freestanding (110)-oriented film of rocksalt MgO (Fm-3m, 10 cation layers thick), 2×2 surface unit cell, area 50 Å², H2O adsorbed on both sides, 7 on each; PBEsol on r2SCAN+rVV10 geometries (remark: not checked against measurements); energy relative to the bulk rock salt (Fm-3m) phase and free H2O at 0 K -172.5 meV per cation